| Crystal | Case | Functional | Result |
|---|---|---|---|
| the first intermediate in the aqueous cleavage of the Si-N bond of Si(NHSiH3)2F-NHSiH3 (a cluster model of silicon nitride) by water (helped by ethylenediamine) | 3 further explicit waters, etchant at 1 mol/L, associative path; at this point: adduct | ωB97M-V/SMD//B3LYP-D4 | WBI(Si–N_leaving) 0.75; partial charge on the central Si from IAO population analysis 1.77 e; IAO partial charge of the leaving nitrogen atom -1.18 e; Wiberg bond order of the new Si–O bond 0.43 |
| fourth transition state in the aqueous cleavage of the Si-N bond of Si(NHSiH3)F2-NHSiH3 (a cluster model of silicon nitride) by F⁻ | 3 further explicit waters, etchant at 1 mol/L, associative path; at this point: Si-N breaks | ωB97M-V/SMD//B3LYP-D4 | WBI(Si–N_leaving) 0.15; partial charge on the central Si from IAO population analysis 1.91 e; IAO partial charge of the leaving nitrogen atom -0.97 e |
| sixth transition state in the aqueous cleavage of the Si-N bond of Si(NH2)3-NHSi(NH2)3 (a cluster model of silicon nitride) by acid hydrolysis with H3O⁺ | 3 further explicit waters, etchant at 1 mol/L, associative path; at this point: Si-N breaks | ωB97M-V/SMD//B3LYP-D4 | WBI(Si–N_leaving) 0.09; partial charge on the central Si from IAO population analysis 1.80 e; IAO partial charge of the leaving nitrogen atom -1.02 e |
| second transition state for H3PO4-assisted hydrolysis of the Si–N bond in the silicon nitride cluster model Si(NH2)3-N(SiH3)2 in aqueous solution | 3 further explicit waters, etchant at 1 mol/L, associative path; at this point: 2 H transfers | ωB97M-V/SMD//B3LYP-D4 | WBI(Si–N_leaving) 0.70; partial charge on the central Si from IAO population analysis 1.72 e; IAO partial charge of the leaving nitrogen atom -1.34 e |
| the second transition state in the aqueous cleavage of the Si-N bond of Si(NH2)2F-NHSiH3 (a cluster model of silicon nitride) by HF | 2 further explicit waters, etchant at 1 mol/L, associative path; at this point: Si-O forms and 2 H transfers | ωB97M-V/SMD//B3LYP-D4 | WBI(Si–N_leaving) 0.67; partial charge on the central Si from IAO population analysis 1.84 e; IAO partial charge of the leaving nitrogen atom -1.20 e; bond order (Wiberg) of the nascent Si–O bond 0.33 |
| second transition state of Si-N bond rupture in the wet etching of SiCN by aqueous HF2⁻ (cluster model Si(CH3)(OH)2-NHSiH3) | 3 further explicit waters, etchant at 1 mol/L, associative path; at this point: Si-N breaks | ωB97M-V/SMD//B3LYP-D4 | WBI(Si–N_leaving) 0.20; partial charge on the central Si from IAO population analysis 1.83 e; IAO partial charge of the leaving nitrogen atom -0.99 e |
| the second transition state in the aqueous cleavage of the Si-N bond of Si(NH2)-NH at a corner of the cage Si4(NH)6, whose other corners bear H (a cluster model of silicon nitride) by water (helped by H3PO4) | 3 further explicit waters, etchant at 1 mol/L, associative path; at this point: Si-N breaks and H transfer | ωB97M-V/SMD//B3LYP-D4 | WBI(Si–N_leaving) 0.26; partial charge on the central Si from IAO population analysis 1.72 e; IAO partial charge of the leaving nitrogen atom -0.97 e |
| first transition state in the aqueous cleavage of the Si-N bond of Si(NHSiH3)2F-NHSiH3 (a cluster model of silicon nitride) by water (helped by NH4⁺) | 3 further explicit waters, etchant at 1 mol/L, associative path; at this point: Si-O forms | ωB97M-V/SMD//B3LYP-D4 | WBI(Si–N_leaving) 0.78; partial charge on the central Si from IAO population analysis 1.82 e; IAO partial charge of the leaving nitrogen atom -1.18 e; bond order (Wiberg) of the nascent Si–O bond 0.12 |
| first transition state in the aqueous cleavage of the Si-N bond of SiF-NH at a corner of the cage Si4(NH)6, whose other corners bear H (a cluster model of silicon nitride) by acid hydrolysis with H3O⁺ | 3 further explicit waters, etchant at 1 mol/L, associative path; at this point: Si-O forms | ωB97M-V/SMD//B3LYP-D4 | WBI(Si–N_leaving) 0.55; partial charge on the central Si from IAO population analysis 1.85 e; IAO partial charge of the leaving nitrogen atom -0.95 e; bond order (Wiberg) of the nascent Si–O bond 0.12 |
| the first intermediate in the aqueous cleavage of the Si-N bond of Si(NH2)3-N(SiH3)2 (a cluster model of silicon nitride) by HF with H3O⁺ | 3 further explicit waters, etchant at 1 mol/L, its parts already together, associative path; at this point: adduct | ωB97M-V/SMD//B3LYP-D4 | WBI(Si–N_leaving) 0.74; partial charge on the central Si from IAO population analysis 1.72 e; IAO partial charge of the leaving nitrogen atom -1.33 e; Wiberg bond order of the new Si–O bond 0.43 |
| second intermediate in the aqueous cleavage of the Si-N bond of Si(OSiH3)2(NH2)-NHSiH3 (a cluster model of silicon oxynitride) by HF2⁻ | 3 further explicit waters, etchant at 1 mol/L, associative path; at this point: adduct | ωB97M-V/SMD//B3LYP-D4 | WBI(Si–N_leaving) 0.62; partial charge on the central Si from IAO population analysis 1.82 e; IAO partial charge of the leaving nitrogen atom -1.18 e |
| second transition state in the aqueous cleavage of the Si-N bond of Si(OSi(OH)3)(OH)2-NHSiH3 (a cluster model of nitride with silica on it) by OH⁻ | 3 further explicit waters, etchant at 1 mol/L, associative path; at this point: H transfer | ωB97M-V/SMD//B3LYP-D4 | WBI(Si–N_leaving) 0.49; partial charge on the central Si from IAO population analysis 1.84 e; IAO partial charge of the leaving nitrogen atom -1.05 e |
| third transition state for H3PO4-assisted hydrolysis of the Si–N bond in the silicon nitride cluster model Si(NHSiH3)(NH2)2-NH2 in aqueous solution | 3 further explicit waters, etchant at 1 mol/L, associative path; at this point: Si-N breaks | ωB97M-V/SMD//B3LYP-D4 | WBI(Si–N_leaving) 0.04; partial charge on the central Si from IAO population analysis 1.82 e; IAO partial charge of the leaving nitrogen atom -0.86 e |
| the first intermediate in the aqueous cleavage of the Si-N bond of Si(NH2)2-NH in the ring Si(NH2)2NH(SiH2NH) (a cluster model of silicon nitride) by HF | 3 further explicit waters, etchant at 1 mol/L, associative path; at this point: adduct | ωB97M-V/SMD//B3LYP-D4 | WBI(Si–N_leaving) 0.60; partial charge on the central Si from IAO population analysis 1.77 e; IAO partial charge of the leaving nitrogen atom -1.18 e; Wiberg bond order of the new Si–F bond 0.56 |
| second intermediate in the aqueous cleavage of the Si-N bond of Si(CH3)(NH2)2-NHSiH3 (a cluster model of SiCN) by acid hydrolysis with H3O⁺ | 3 further explicit waters, etchant at 1 mol/L, associative path; at this point: adduct | ωB97M-V/SMD//B3LYP-D4 | WBI(Si–N_leaving) 0.77; partial charge on the central Si from IAO population analysis 1.66 e; IAO partial charge of the leaving nitrogen atom -1.17 e; Wiberg bond order of the new Si–O bond 0.51 |
| transition state in the aqueous cleavage of the Si-N bond of Si(CH3)2(NH2)-NHSiH3 (a cluster model of SiCN) by water | 3 further explicit waters, in pure water, direct path with no adduct; at this point: Si-O forms, Si-N breaks and H transfer | ωB97M-V/SMD//B3LYP-D4 | WBI(Si–N_leaving) 0.52; partial charge on the central Si from IAO population analysis 1.57 e; IAO partial charge of the leaving nitrogen atom -0.94 e; bond order (Wiberg) of the nascent Si–O bond 0.13 |
| the fourth transition state in the aqueous cleavage of the Si-N bond of Si(SiH3)(NH2)2-NHSiH3 (a cluster model of silicon-rich nitride) by HF2⁻ | 3 further explicit waters, etchant at 1 mol/L, associative path; at this point: H transfer | ωB97M-V/SMD//B3LYP-D4 | WBI(Si–N_leaving) 0.37; partial charge on the central Si from IAO population analysis 1.51 e; IAO partial charge of the leaving nitrogen atom -0.94 e |
| fifth transition state in the aqueous cleavage of the Si-N bond of Si(NH2)2F-NHSiH3 (a cluster model of silicon nitride) by water | 4 further explicit waters, in pure water, associative path; at this point: H transfer | ωB97M-V/SMD//B3LYP-D4 | WBI(Si–N_leaving) 0.41; partial charge on the central Si from IAO population analysis 1.82 e; IAO partial charge of the leaving nitrogen atom -0.93 e |
| the first intermediate in the aqueous cleavage of the Si-N bond of Si(NH2)3-NHSiH3 (a cluster model of silicon nitride) by F⁻ | 3 further explicit waters, etchant at 1 mol/L, associative path; at this point: adduct | ωB97M-V/SMD//B3LYP-D4 | WBI(Si–N_leaving) 0.72; partial charge on the central Si from IAO population analysis 1.74 e; IAO partial charge of the leaving nitrogen atom -1.18 e; Wiberg bond order of the new Si–F bond 0.39 |
| third intermediate in the aqueous cleavage of the Si-N bond of Si(NH2)3-NHSi(CH3)3 (a cluster model of SiCN) by HF with H3O⁺ | 3 further explicit waters, etchant at 1 mol/L, its parts already together, associative path; at this point: adduct | ωB97M-V/SMD//B3LYP-D4 | WBI(Si–N_leaving) 0.67; partial charge on the central Si from IAO population analysis 1.77 e; IAO partial charge of the leaving nitrogen atom -1.14 e |
| first transition state (TS1) of aqueous Si–N bond cleavage by H2O, assisted by HF, in the Si(NHSiH3)3-NH2 cluster model of silicon nitride | 3 further explicit waters, etchant at 1 mol/L, associative path; at this point: Si-O forms and H transfer | ωB97M-V/SMD//B3LYP-D4 | WBI(Si–N_leaving) 0.52; partial charge on the central Si from IAO population analysis 1.73 e; IAO partial charge of the leaving nitrogen atom -0.77 e; bond order (Wiberg) of the nascent Si–O bond 0.19 |
| second transition state of the Si-N bond-breaking wet-etch reaction of Si(OH)3-NHSiH3 (SiN_x cluster model) with aqueous OH⁻ | 3 further explicit waters, etchant at 1 mol/L, associative path; at this point: H transfer | ωB97M-V/SMD//B3LYP-D4 | WBI(Si–N_leaving) 0.49; partial charge on the central Si from IAO population analysis 1.83 e; IAO partial charge of the leaving nitrogen atom -1.05 e |
| silicon nitride cluster model Si(NH2)3-NHSiH3 in the second intermediate state of its Si–N bond-breaking reaction with aqueous HF2⁻ | 3 further explicit waters, etchant at 1 mol/L, associative path; at this point: adduct | ωB97M-V/SMD//B3LYP-D4 | WBI(Si–N_leaving) 0.54; partial charge on the central Si from IAO population analysis 1.77 e; IAO partial charge of the leaving nitrogen atom -1.02 e; Wiberg bond order of the new Si–F bond 0.47 |
| second intermediate in the aqueous cleavage of the Si-N bond of Si(NH2)3-NH2 (a cluster model of silicon nitride) by HF with H3O⁺ | 3 further explicit waters, etchant at 1 mol/L, its parts already together, associative path; at this point: adduct | ωB97M-V/SMD//B3LYP-D4 | WBI(Si–N_leaving) 0.44; partial charge on the central Si from IAO population analysis 1.76 e; IAO partial charge of the leaving nitrogen atom -0.76 e; Wiberg bond order of the new Si–O bond 0.72 |